Computed values

Crystal & Case & Theory & Remark & Infrared intensity (per cell, summed over both in-plane directions) [km/mol] \\
\hline
α-cristobalite SiO2(101) with 4.9 single silanols per nm² & band of the symmetric C-H stretch of CH3 bonded to O (one mode per cell) at the reacting site after the step O-HfCl3* + MeOH → O-HfCl2(OMe)* + HCl (earlier: HfCl4 binds at O-H and loses Cl as HCl), 1.6 nm² cell & PBEsol & not checked against measurements; the product may have lower forms; rough, from few k-points & 52 \\